{"compound": "Mg₂CrFeAl₂O₈", "space_group": "Imm2", "method": "DFT (PBEsol)", "remark": "not the ground state", "calculated density [g/cm^3]": 4.068, "nearest-neighbor distance averaged over all atoms [angstrom]": 1.906, "cell parameter a [angstrom]": 5.746, "unit-cell edge length b [angstrom]": 5.821, "lattice constant c [angstrom]": 8.260, "mean Fe–neighbor distance (4 nearest neighbors) [angstrom]": 1.911}
{"compound": "Hf₄Zr₃ScAl₁₂", "space_group": "P1", "method": "DFT (r2SCAN)", "calculated density [g/cm^3]": 6.155, "nearest-neighbor distance averaged over all atoms [angstrom]": 2.721, "cell parameter a [angstrom]": 5.529, "unit-cell edge length b [angstrom]": 7.455, "lattice constant c [angstrom]": 9.552, "mean Zr–neighbor distance (13 nearest neighbors) [angstrom]": 3.090}
{"compound": "Mg₃SiS", "space_group": "Imma", "method": "DFT (r2SCAN)", "calculated density [g/cm^3]": 2.063, "nearest-neighbor distance averaged over all atoms [angstrom]": 2.538, "cell parameter a [angstrom]": 6.061, "unit-cell edge length b [angstrom]": 10.72, "lattice constant c [angstrom]": 6.594, "mean S–neighbor distance (6 nearest neighbors) [angstrom]": 2.596}
{"compound": "SrPbGe", "space_group": "Pnma", "method": "DFT (r2SCAN)", "calculated density [g/cm^3]": 6.864, "nearest-neighbor distance averaged over all atoms [angstrom]": 3.087, "cell parameter a [angstrom]": 7.736, "unit-cell edge length b [angstrom]": 4.631, "lattice constant c [angstrom]": 9.925, "mean Ge–neighbor distance (9 nearest neighbors) [angstrom]": 3.262}
{"compound": "Sn3C5", "space_group": "P-43m", "method": "DFT (r2SCAN)", "calculated density [g/cm^3]": 6.655, "nearest-neighbor distance averaged over all atoms [angstrom]": 1.862, "cell parameter a [angstrom]": 4.700, "mean C–neighbor distance (4 nearest neighbors) [angstrom]": 1.978}
{"compound": "Mn₇CrCo", "space_group": "Fmm2", "method": "DFT (PBEsol)", "calculated density [g/cm^3]": 8.788, "nearest-neighbor distance averaged over all atoms [angstrom]": 2.405, "cell parameter a [angstrom]": 3.467, "unit-cell edge length b [angstrom]": 10.34, "lattice constant c [angstrom]": 10.45, "mean Mn–neighbor distance (12 nearest neighbors) [angstrom]": 2.449}
{"compound": "TiSb₂P₂", "space_group": "Amm2", "method": "DFT (PBEsol)", "calculated density [g/cm^3]": 5.618, "nearest-neighbor distance averaged over all atoms [angstrom]": 2.522, "cell parameter a [angstrom]": 3.312, "unit-cell edge length b [angstrom]": 11.21, "lattice constant c [angstrom]": 5.628, "mean P–neighbor distance (2 nearest neighbors) [angstrom]": 2.464}
{"compound": "TiMo₃W₂PtAl", "space_group": "Pm", "method": "DFT (r2SCAN)", "calculated density [g/cm^3]": 12.43, "nearest-neighbor distance averaged over all atoms [angstrom]": 2.541, "cell parameter a [angstrom]": 4.972, "unit-cell edge length b [angstrom]": 4.984, "lattice constant c [angstrom]": 4.989, "lattice angle β of the conventional cell [degrees]": 90.10}
{"compound": "Be₂FeRuSi₂", "space_group": "Amm2", "method": "DFT (r2SCAN)", "calculated density [g/cm^3]": 6.139, "nearest-neighbor distance averaged over all atoms [angstrom]": 2.376, "mean Ru–neighbor distance (10 nearest neighbors) [angstrom]": 2.416, "mean Fe–neighbor distance (10 nearest neighbors) [angstrom]": 2.411}
{"compound": "Ce₂PtRh₅B₂", "space_group": "I4/mmm", "method": "DFT (PBEsol)", "calculated density [g/cm^3]": 11.29, "nearest-neighbor distance averaged over all atoms [angstrom]": 2.269, "cell parameter a [angstrom]": 5.955, "lattice constant c [angstrom]": 8.386, "mean Rh–neighbor distance (2 nearest neighbors) [angstrom]": 2.098, "mean Pt–neighbor distance (2 nearest neighbors) [angstrom]": 2.125}
{"compound": "Zr₅NbAu₂", "space_group": "P4̄m2", "method": "DFT (r2SCAN)", "calculated density [g/cm^3]": 9.649, "nearest-neighbor distance averaged over all atoms [angstrom]": 2.789, "cell parameter a [angstrom]": 5.468, "lattice constant c [angstrom]": 5.426, "mean Nb–neighbor distance (14 nearest neighbors) [angstrom]": 3.163, "mean Zr–neighbor distance (14 nearest neighbors) [angstrom]": 3.171}
{"compound": "Ti2V6C4As3P", "space_group": "Cm", "method": "DFT (r2SCAN)", "calculated density [g/cm^3]": 6.136, "nearest-neighbor distance averaged over all atoms [angstrom]": 2.183, "cell parameter a [angstrom]": 23.23, "unit-cell edge length b [angstrom]": 3.123, "lattice constant c [angstrom]": 5.410, "lattice angle β of the conventional cell [degrees]": 103.5}
{"compound": "Nb₈Mo₆FeNi", "space_group": "Fmmm", "method": "DFT (PBEsol)", "calculated density [g/cm^3]": 9.452, "nearest-neighbor distance averaged over all atoms [angstrom]": 2.691, "cell parameter a [angstrom]": 6.369, "unit-cell edge length b [angstrom]": 8.913, "lattice constant c [angstrom]": 17.75, "mean Fe–neighbor distance (8 nearest neighbors) [angstrom]": 2.705}
{"compound": "Mg2ZnAl3Sb3Te3", "space_group": "Cm", "method": "DFT (PBEsol)", "calculated density [g/cm^3]": 4.295, "nearest-neighbor distance averaged over all atoms [angstrom]": 2.674, "cell parameter a [angstrom]": 7.615, "unit-cell edge length b [angstrom]": 13.20, "lattice constant c [angstrom]": 7.686, "lattice angle β of the conventional cell [degrees]": 109.3}
{"compound": "HfTi₅Ni₄Zn₂", "space_group": "I4/mmm", "method": "DFT (r2SCAN)", "calculated density [g/cm^3]": 7.529, "nearest-neighbor distance averaged over all atoms [angstrom]": 2.582, "cell parameter a [angstrom]": 4.289, "lattice constant c [angstrom]": 18.78, "mean Ti–neighbor distance (14 nearest neighbors) [angstrom]": 2.823, "mean Hf–neighbor distance (14 nearest neighbors) [angstrom]": 2.884}
{"compound": "Fe₆CoNi", "space_group": "P4/mmm", "method": "DFT (PBEsol)", "calculated density [g/cm^3]": 8.508, "nearest-neighbor distance averaged over all atoms [angstrom]": 2.426, "mean Co–neighbor distance (8 nearest neighbors) [angstrom]": 2.422, "mean Ni–neighbor distance (8 nearest neighbors) [angstrom]": 2.438}
{"compound": "AlGaTeSe₄", "space_group": "I4̄", "method": "hybrid DFT (HSE06)", "calculated density [g/cm^3]": 4.742, "nearest-neighbor distance averaged over all atoms [angstrom]": 2.473, "cell parameter a [angstrom]": 7.686, "lattice constant c [angstrom]": 6.405, "mean Al–neighbor distance (4 nearest neighbors) [angstrom]": 2.413, "mean Ga–neighbor distance (4 nearest neighbors) [angstrom]": 2.428}
{"compound": "La4Pt4MgIn", "space_group": "P4/m", "method": "DFT (r2SCAN)", "calculated density [g/cm^3]": 9.862, "nearest-neighbor distance averaged over all atoms [angstrom]": 2.988, "cell parameter a [angstrom]": 7.931, "lattice constant c [angstrom]": 3.949, "mean In–neighbor distance (4 nearest neighbors) [angstrom]": 3.193, "mean Mg–neighbor distance (4 nearest neighbors) [angstrom]": 2.989}
{"compound": "AlGa₂B₃N₆", "space_group": "P31m", "method": "DFT (PBEsol)", "calculated density [g/cm^3]": 4.644, "nearest-neighbor distance averaged over all atoms [angstrom]": 1.648, "cell parameter a [angstrom]": 4.958, "lattice constant c [angstrom]": 4.752, "mean Al–neighbor distance (4 nearest neighbors) [angstrom]": 1.824, "mean Ga–neighbor distance (4 nearest neighbors) [angstrom]": 1.873}
{"compound": "Cd₄Hf₃SnO₁₂", "space_group": "P1̄", "method": "DFT (r2SCAN)", "calculated density [g/cm^3]": 8.718, "nearest-neighbor distance averaged over all atoms [angstrom]": 2.111, "cell parameter a [angstrom]": 5.496, "unit-cell edge length b [angstrom]": 5.650, "lattice constant c [angstrom]": 7.949, "mean Sn–neighbor distance (6 nearest neighbors) [angstrom]": 2.071}
{"compound": "PdFe₄Ni₂", "space_group": "P1̄", "method": "DFT (r2SCAN)", "calculated density [g/cm^3]": 8.752, "nearest-neighbor distance averaged over all atoms [angstrom]": 2.511, "cell parameter a [angstrom]": 4.365, "unit-cell edge length b [angstrom]": 4.486, "lattice constant c [angstrom]": 4.536, "mean Fe–neighbor distance (12 nearest neighbors) [angstrom]": 2.580}
{"compound": "CoMg₈", "space_group": "P6̄2m", "method": "DFT (r2SCAN)", "calculated density [g/cm^3]": 2.287, "nearest-neighbor distance averaged over all atoms [angstrom]": 2.819, "cell parameter a [angstrom]": 8.216, "lattice constant c [angstrom]": 3.148, "mean Mg–neighbor distance (11 nearest neighbors) [angstrom]": 3.068}
{"compound": "Rb2In2Se3S", "space_group": "Pm", "method": "hybrid DFT (HSE06)", "calculated density [g/cm^3]": 4.969, "nearest-neighbor distance averaged over all atoms [angstrom]": 2.892, "cell parameter a [angstrom]": 7.026, "unit-cell edge length b [angstrom]": 4.062, "lattice constant c [angstrom]": 8.182, "lattice angle β of the conventional cell [degrees]": 106.7}
{"compound": "Sc₂TeSe", "space_group": "P4/mmm", "method": "DFT (r2SCAN)", "calculated density [g/cm^3]": 5.314, "nearest-neighbor distance averaged over all atoms [angstrom]": 2.849, "mean Se–neighbor distance (6 nearest neighbors) [angstrom]": 2.850, "mean Te–neighbor distance (6 nearest neighbors) [angstrom]": 2.850}